DFT results

Task: estimate the HSE06 result for a 2D form of CrGaSe$_3$ in P2$_1$/m, no. 11 (thickness of 2 layers).
Answer: maximum site-projected spin moment 3.144 Bohr magnetons

Task: estimate the TM result for a neutral N vacancy (next to 1 Ge and 3 Zr) in Zr3Ge2SiN8 in Imm2 (28-atom cell, from the pure elements) (remark: doubtful: it includes the strain energy of another functional's geometry).
Answer: formation energy 2.32 eV

Q: What does PBEsol give for a neutral Cd vacancy (next to 4 Se) in Cd4SSe3 in Amm2 (32-atom cell, from the pure elements) (remark: doubtful)?
A: The formation energy is 3.28 eV.

Task: estimate the r2SCAN result for InGa$_3$P$_3$As in R3m, no. 160.
Answer: atomic volume 22.2 A^3/atom

Task: estimate the r2SCAN result for the (311) IrSn$_2$ surface in Fm$\bar{3}$m, no. 225 (7.7 Å thick film).
Answer: electron work function 4.64 eV

Task: estimate the r2SCAN+rVV10 result for a neutral O vacancy (site 5 of 5) in NiSe2V2O10 in P-1 (30-atom cell, from the pure elements).
Answer: formation energy 3.62 eV

Task: estimate the r2SCAN result for MgLaYAl in F$\bar{4}$3m, no. 216.
Answer: enthalpy of formation -0.31 eV/atom

Task: estimate the PBEsol result for the (10$\bar{1}$0) Mg$_3$Y$_3$Rh$_2$Zn surface in P$\bar{6}$2m, no. 189 (19.2 Å thick film).
Answer: computed E$_{gap}$ 0.00 eV

Task: estimate the r2SCAN result for the (110) MgInSnBi surface in P4mm, no. 99 (14.6 Å thick film).
Answer: surface formation energy 0.35 J/m²

Task: estimate the r2SCAN result for the (100) CaAuAl surface in P4/nmm, no. 129 (15.0 Å thick film) (remark: doubtful).
Answer: density of states within about 0.2 eV of the Fermi energy 0.547 states/eV per atom

Q: What does HSE06 give for Ba$_3$TaNbCrO$_9$ in P3m1, no. 156 (remark: doubtful: it includes the strain energy of another functional's geometry)?
A: The enthalpy of mixing ΔH$_{mix}$ from the P$\bar{3}$m1 end members Ba$_3$Ta$_2$CrO$_9$ and Ba$_3$Nb$_2$CrO$_9$ is -5.361 meV atom⁻¹.

Q: What does PET-MAD-S 1.6 (machine-learned potential) give for Ba$_3$LaS$_4$ in P2/c, no. 13?
A: The atomic volume is 30.6 A^3/atom.

Q: What does EAM (force field) give for CoNi$_3$Cu$_6$ in C2, no. 5?
A: The polycrystalline shear modulus in the Voigt-Reuss-Hill approximation is 65.29 GPa, the E$_{VRH}$ is 167.9 GPa, the highest Gamma-point phonon wavenumber of the calculated cell is 298.2 1/cm, the enthalpy of mixing ΔH$_{mix}$ from the Immm end members Co$_2$Cu$_3$ and Ni$_2$Cu$_3$ is 0.174 meV atom⁻¹, the Voigt-Reuss-Hill Poisson ratio ν$_{VRH}$ is 0.286 and the speed of sound (longitudinal, polycrystalline) is 4.945 km s⁻¹.

Task: estimate the r2SCAN result for Pb4Sn4S2Te5Se in P2/m.
Answer: atomic volume 30.8 A^3/atom

Task: estimate the HSE06 result for Zr$_{10}$AlSn$_5$ in Amm2, no. 38 (distant pair) (remark: doubtful: it includes the strain energy of another functional's geometry).
Answer: pair interaction energy E$_{int}$ (negative values indicate attraction) 0.021 eV

Task: estimate the r2SCAN+D4 result for oxygen on the fluorine site (2-fold site) in NaAgTl$_2$F$_6$ in R3, no. 146 (substituted fraction x = 1/18) (remark: doubtful: it includes the strain energy of another functional's geometry).
Answer: substitutional energy 2.65 eV

Task: estimate the HSE06 result for magnesium on the scandium site in Sc$_2$MoGa$_5$ in I4mm, no. 107 (substituted fraction x = 1/8).
Answer: density of states within about 0.4 eV of the Fermi energy 0.295 states/eV per atom

Q: What does PBEsol+DMFT give for CsMnBiCl$_6$ in P312, no. 149?
A: The largest long-lived d-shell local moment in the paramagnetic state is 4.872 Bohr magnetons and the largest instantaneous d-electron local moment is 4.885 Bohr magnetons.

Q: What does PET-OMat-S (machine-learned potential) give for TiVWFe$_7$Co$_2$ in Cm, no. 8?
A: The bulk modulus B$_0$ is 114 GPa.

Q: What does HSE06 give for the (110) surface of CaY2Cu in P4/mmm (4.9 Å film)?
A: The computed E$_{gap}$ is 0.00 eV.

Task: estimate the BEEF-vdW result for a neutral oxygen monovacancy (site 7 of 8) in ordered Cd$_{0.5}$Zn$_{0.5}$O in Cm, no. 8 (32-atom supercell, elemental reference states) (remark: doubtful: it includes the strain energy of another functional's geometry).
Answer: formation energy 1.85 eV

Task: estimate the evGW0@r2SCAN result for SnSi$_5$Ge$_6$ in P2, no. 3.
Answer: computed maximum gap around the Fermi energy 0.720 eV and computed energy gap between occupied and unoccupied states 0.720 eV

Q: What does r2SCAN give for a slab cut parallel to the (110) plane of NiFe (around 10 Å thick, {110} surface in the parent cubic setting)?
A: The electron work function is 4.07 eV.

Q: What does HSE06 give for a neutral calcium monovacancy in CaPtP in P$\bar{3}$m1, no. 164 (54-atom supercell, elemental reference states) (remark: doubtful: it includes the strain energy of another functional's geometry)?
A: The formation energy is 3.52 eV.